Compound, System, Theory, Remark, Oxygen-17 quadrupolar coupling C_Q [MHz], η (EFG)
amorphous-phase InGaZnO4, "O atom (bonded to 2 In, 1 Ga and 1 Zn at 1.96 to 2.37 Å), quenched, defect-free, sample ID 5", r²SCAN, such values missed their lab check; a learned potential made the glass, 2.82, 0.68